First-principles data

tetragonal Co1 Ni4 Rh1 Si6 (space group I4/mmm, #139) was studied in r2SCAN (remark: doubtful: the cell and its end members may not have kept one structure), where its ΔE_mix vs. P4/mmm CoNi2Si3 and P4/mmm RhNi2Si3 equals 21.71 meV/atom.